Relaxed structures from a DFT study of Ge on Y's site next to interstitial H in Y2O3 (Ia-3); on the Y site with 6 O at a mean 2.28 Å

They can include metastable forms, forms that only their symmetry keeps from distorting, and reference structures, such as a clean host or a free molecule. Many lattices were held, and may come from another functional. Learned potentials proposed many of the starting structures, and made any amorphous part.

A supercell with the defect (1 Ge, 1 H, 96 O and 63 Y atoms, charge -1, net moment 1 μB), relaxed in HSE06:
161
Lattice="0 -10.6089 -10.6089 -10.6089 10.6089 0 10.6089 0 -10.6089" pbc="T T T"
O 6.787 -6.683 -20.169
O 9.554 -9.136 -19.842
O 1.362 -1.034 -19.714
Y 7.606 -5.302 -18.564
Y -2.306 0.003 -18.559
Y 5.292 -2.647 -18.221
Y -0.001 2.645 -18.227
O 9.228 -6.356 -17.411
O 3.918 -4.26 -17.4
O 1.38 1.044 -17.404
O 6.348 -6.795 -17.293
O 1.038 -3.815 -17.286
O -1.033 -1.488 -17.294
O 6.779 -3.924 -16.962
O 3.794 -1.376 -16.963
O -1.484 1.379 -16.956
Y 7.964 -7.609 -15.915
Y 5.301 -5.31 -15.917
Y 2.65 -3.003 -15.914
Y -2.633 -2.313 -15.919
Y 0.008 -0.002 -15.915
Y 2.648 2.302 -15.916
O 3.822 -6.699 -14.855
O -1.48 -3.918 -14.867
O 9.109 -3.927 -14.889
O 1.496 -1.385 -14.867
O -3.798 1.376 -14.866
O 4.255 -3.824 -14.534
O -4.202 -1.504 -14.533
O 6.31 -1.486 -14.54
O 1.046 1.485 -14.533
O -1.039 3.81 -14.536
O 4.001 -9.562 -14.365
O 6.691 -6.345 -14.433
O 1.383 -4.265 -14.418
O -1.36 -1.042 -14.423
O 3.919 1.041 -14.424
Y 5.342 -7.937 -13.591
Y 0.005 -2.654 -13.608
Y -2.316 -5.298 -13.263
Y 3.001 -5.313 -13.263
Y -2.981 0 -13.26
Y 2.305 -0.001 -13.26
Y 7.577 0.002 -13.265
Y -2.289 5.314 -13.273
Y -0.027 -7.961 -12.963
Y -5.295 -2.661 -12.945
Y 5.295 -2.652 -12.917
Y 0.01 2.656 -12.914
H 1.874 -9.784 -12.188
O 1.386 -6.372 -12.102
O -3.929 -4.257 -12.095
O 6.672 -4.264 -12.114
O -6.593 -0.984 -12.054
O 3.921 -1.044 -12.099
O -1.364 1.046 -12.101
O 1.392 4.253 -12.094
O 4.278 -6.781 -11.98
O -1.042 -3.816 -11.992
O 1.048 -1.491 -11.992
O -4.232 1.501 -11.98
O 6.332 1.496 -11.979
O 4.264 3.819 -11.981
O -1.083 6.76 -12.008
O -1.504 -6.68 -11.655
O 3.81 -3.927 -11.655
O -3.793 -1.377 -11.653
O 6.786 -1.386 -11.652
O 1.501 1.379 -11.654
O -1.474 3.921 -11.657
O 1.423 -9.195 -11.532
Y 2.692 -7.553 -10.577
Y -5.311 -5.294 -10.606
Y -0.004 -5.308 -10.613
Y 5.32 -5.29 -10.612
Y -2.648 -2.999 -10.609
Y -7.996 -2.289 -10.626
Y 2.647 -2.308 -10.605
Y -5.259 0.015 -10.572
Y 0.005 -0.004 -10.605
Y 5.298 -0.003 -10.601
Y -2.627 2.317 -10.608
Y 7.955 2.305 -10.608
Y 2.652 3.002 -10.604
Y 0.013 5.327 -10.634
Y -2.649 7.593 -10.629
Y -0.071 10.505 -10.639
O 1.487 -3.929 -9.58
O -1.484 -1.38 -9.586
O -6.784 1.402 -9.573
O 3.812 1.379 -9.554
O -3.804 3.934 -9.57
O 1.506 6.689 -9.55
O -1.528 9.208 -9.541
O 1.052 -6.793 -9.23
O -4.263 -3.808 -9.228
O -6.35 -1.469 -9.225
O 4.263 -1.5 -9.24
O -1.03 1.49 -9.241
O 1.042 3.822 -9.232
O -4.247 6.791 -9.238
O -1.382 -4.263 -9.12
O 1.381 -1.054 -9.118
O 6.679 1.043 -9.111
O -3.912 1.072 -9.11
O -6.672 4.272 -9.121
O 3.925 4.26 -9.113
O -1.369 6.345 -9.128
Y -0.004 -2.648 -8.279
Y 5.297 2.645 -8.291
Y -5.291 2.663 -8.302
Y 0.003 7.949 -8.3
Y -7.615 0.007 -7.97
Y -2.307 -0.002 -7.958
Y -2.986 5.308 -7.96
Y 2.303 5.302 -7.956
Y 2.296 -5.294 -7.945
Y 2.993 -0.003 -7.942
Y 0.001 2.651 -7.61
Y -5.3 7.948 -7.619
O -3.957 -1.036 -6.806
O 1.378 1.058 -6.822
O -1.372 4.274 -6.789
O -6.672 6.34 -6.812
O -3.913 9.554 -6.792
O 1.045 -3.866 -6.72
O -1.125 -1.486 -6.726
O -6.353 1.499 -6.693
O 4.264 1.472 -6.661
O -4.247 3.814 -6.696
O 3.841 -1.392 -6.392
O -1.539 1.407 -6.397
O -9.12 3.91 -6.354
O 1.502 3.933 -6.351
O -3.802 6.68 -6.356
Y 0.013 -5.291 -5.306
Y -2.658 -2.296 -5.309
Y -5.315 0.003 -5.313
Y -0.032 0.036 -5.273
Y 2.607 2.302 -5.275
Y -2.658 3.004 -5.311
Y -5.308 5.295 -5.315
Y 0.003 5.294 -5.297
Y -7.946 7.633 -5.284
Y -5.295 10.565 -5.307
O 1.133 -1.624 -4.677
O -3.83 1.388 -4.265
O -6.795 3.906 -4.266
O 0.907 1.673 -4.06
O -1.09 3.852 -3.915
O -6.299 6.73 -3.92
O -1.453 -1.021 -3.804
O -3.936 4.26 -3.815
O -9.208 6.313 -3.804
Y 0.015 -2.604 -3.046
Y -5.311 2.655 -3.001
Ge -7.574 10.157 -3.013
Y -7.597 5.306 -2.659
O -1.4 1.044 -1.498
O -9.697 8.943 -1.252
O -6.794 6.712 -1.053
